First-principles data

Within r2SCAN, Cl impurity at the Σ5 (210)[001] symmetric tilt grain boundary in face-centered cubic Cu (one solute atom per 0.86 nm²) (remark: not checked against measurements) is found to have an E(solute at its most stable site on either fracture surface) − E(solute on a substitutional site in bulk Cu) of -4.16 eV.